* Ti3Ba4SiO12 [R-3m, No. 166]: r²SCAN formation energy -3.32 eV per atom
* NbTiO2 [R-3m, No. 166]: r²SCAN formation energy -2.48 eV per atom